According to harmonic transition-state theory on RPBE//rev-vdW-DF2, the reaction chd* → cyclo[CH2CHCHCHCHCH]* + H* on Mo(111) (chd: 1,3-cyclohexadiene) has a log10 k_fwd (s⁻¹) at 200 °C of 10.5, a log10 k_fwd (s⁻¹) at 300 °C of 11.0, a log10 k_fwd (s⁻¹) at 400 °C of 11.3, a log10 of the reverse rate constant in s⁻¹ at 300 °C, per site at unit coverages of 7.9 and a log10 of the fraction of gas-phase collisions with the surface that lead to reaction at 300 °C of 0.0.
At the harmonic transition-state theory on rev-vdW-DF2 level, BCl* → B* + Cl* on Rh(211) (remark: this method missed its lab check on barriers) shows a log10 k_fwd (s⁻¹) at 200 °C of 9.6, a log10 k_fwd (s⁻¹) at 300 °C of 10.1, a log10 k_fwd (s⁻¹) at 400 °C of 10.4 and a log10 of the reverse rate constant in s⁻¹ at 300 °C, per site at unit coverages of 5.3.
According to harmonic transition-state theory on RPBE//rev-vdW-DF2, the reaction Ru(cymene)* → Ru* + cymene* on Ru(10-11) (cymene: p-cymene) (remark: the path may rise further; only an estimate, as no saddle converged) has a log10 k_fwd (s⁻¹) at 200 °C of -2.4, a log10 k_fwd (s⁻¹) at 300 °C of 0.3, a log10 k_fwd (s⁻¹) at 400 °C of 2.3 and a log10 of the reverse rate constant in s⁻¹ at 300 °C, per site at unit coverages of 3.2.
At the harmonic transition-state theory on optB88-vdW//rev-vdW-DF2 level, the H-transfer step from adsorbed SiH3 to the Ir(111) surface, SiH3* → SiH2* + H* (remark: the same calculation in rev-vdW-DF2 missed its lab check on barriers; no saddle was found on the path) shows a log10 k_fwd (s⁻¹) at 200 °C of 13.0, a log10 k_fwd (s⁻¹) at 300 °C of 13.1, a log10 k_fwd (s⁻¹) at 400 °C of 13.1 and a log10 of the reverse rate constant in s⁻¹ at 300 °C, per site at unit coverages of 5.3.